Formula & Symmetry & System & Functional & Density of states within about 0.2 eV of the Fermi energy [states/eV per atom] \\
\hline
MoSrPO2 & P4/mmm & at p = 4 GPa & HSE06 & 0.193 \\